Formula; System; Theory; Remark; Thermodynamic transition level ε(+1/0) relative to the 4H-SiC valence band maximum [eV]
C vacancy with added 4 H near the interface of nitrided SiO2 on the polar faces of 4H-SiC; 3.8 Å inside 4H-SiC at interface 1 with nitrided SiO2 (Si face, (0001)); r2SCAN; "one site in one model; one charge is only metastable; the same calculation in HSE06 missed its lab check"; -0.56